Calculated properties

We ran r2SCAN meta-GGA on Sc3Ni2In3 (space group P-62m, hexagonal) and found that its Sc–Ni nearest-neighbor distance is 2.74 Å and its Ni–In nearest-neighbor distance is 2.80 Å.
When C10H15N3OS (space group P-1) is calculated with r2SCAN+rVV10, the effective mass of electrons is 5.80 m0.
When C10H22Br2N4O2 (space group P-1, triclinic) is calculated with r2SCAN+rVV10, the calculated logarithmic volume derivative of the minimum direct bandgap is 0.13 eV and the K is 17.7 GPa.
When KAmSe4 (space group P4/nbm, tetragonal) is calculated with r2SCAN+rVV10, the Fermi-level density of states g(E_F) in the presence of SOC is 0.58 per eV per atom.